Computed values

Formula & Symmetry & Case & Functional & Remark & ΔH$_f$ [eV per atom] \\
\hline
HfSnPt$_2$S$_8$ & C2/m & C2/m-ordered, unlike-pair fraction 33% & r2SCAN & - & -0.8 \\
ordered Hg$_{0.4}$Cd$_{0.6}$Te & R3m & - & r2SCAN & - & -0.4 \\
Li$_2$CuCl$_3$ & I4/mmm & - & SCAN & - & -1.5 \\
Hf4GaSe8 & F-43m & - & MS1 & - & -1.2 \\
HfTi2Si3 & C2/c & - & r2SCAN & - & -0.8 \\
TiTaRu$_3$Al$_3$ & Pmm2 & - & vdW-DF2 & doubtful: it includes the strain energy of another functional's geometry & -0.4 \\
ZrTaS$_2$Te$_2$ & P3m1 & - & r2SCAN & doubtful: it includes the strain energy of another functional's geometry & -1.0 \\
La$_3$TaSe$_7$ & Cmcm & - & r2SCAN & - & -1.8 \\
VNi$_5$ & C2/m & - & r2SCAN & - & -0.1 \\
LuMoO$_4$ & C2/c & - & vdW-DF & doubtful: it includes the strain energy of another functional's geometry & -2.8 \\
InAl$_3$N$_3$Sb & Cm & - & r²SCAN+SOC & doubtful: it includes the strain energy of another functional's geometry & -0.7 \\
Nb3Ru4Ge4 & Immm & - & r2SCAN & - & -0.3 \\